| Crystal | System | Method | Remark | Result |
|---|---|---|---|---|
| amorphous SiO2 containing one OH for every six silicon atoms (simulated as Si36O75H6) | reaction Si-OH + H2O → Si-OH + H2O of one molecule with one Si-OH bond, one representative site: d(Si–O) = 1.61 Å, ∠Si–O–H = 127°, attacked Si neighbors 4 O, leaving O neighbors 1 H + 1 Si | r2SCAN+rVV10 | this method missed its lab check on reaction energies; the glass is a bond-switching model; an exchange, so it measures only a rearrangement of the glass | free energy change of the reaction at 25 °C with the by-product evolved as gas and every gaseous species at 1 bar 0.00 eV; free energy change of the reaction at 400 °C with the by-product evolved as gas and every gaseous species at 1 bar 0.00 eV; free energy change of the reaction at 900 °C with the by-product evolved as gas and every gaseous species at 1 bar 0.00 eV |
| polar o-HfO2 with 3.12% of the cations replaced by Mg and 1.56% of the O sites left vacant as compensation | ε = -2% (biaxial), (001) film, Hf31MgO63 SQS supercell, uniform P reversal along the tetragonal-mediated path | LDA | the same calculation in r2SCAN+rVV10 missed its lab check; real films switch at far lower fields | intrinsic Ec from the steepest slope of the path (forward) 15.2 MV/cm; backward-switching intrinsic Ec, from the steepest gradient of the energy–polarization path 13.7 MV/cm |
| the reaction Ti(NH)I* → Ti(HI)N* on N/Ti-terminated TiN(100) | - | RPBE//rev-vdW-DF2 | - | intrinsic activation energy of the surface step, from the adsorbed reactant 2.84 eV |
| H interstitial defect in a low-density amorphous InGaZnO4 network (5.24 g cm⁻³) | realization no. 4 of the 168-atom cell | HSE06 | a learned potential made the glass; not checked against measurements; the RPA puts such levels lower in energy | depth of the (+1/-1) level below the conduction band edge with each charge state at its most stable site and only the hydride counted at -1 -0.68 eV; depth of the thermodynamic transition level ε(+1/-1) below the CBM, using the most stable site for each charge -0.28 eV |